DFT results

[rVV10] C₁₀H₈P₃O₆V [C2, No. 5]: cell volume per atom = 11.8 A^3/atom
[PBEsol] Al₄As₃B₂N₃ [P3m1, No. 156]: cell volume per atom = 13.3 A^3/atom
[PBEsol] K2AgAuS2 [P-6m2], P-6m2 order with 0% unlike pairs: cell volume per atom = 24.3 A^3/atom
[r2SCANh] Cd2Pb3SnS6 [P3m1]: cell volume per atom = 24.0 A^3/atom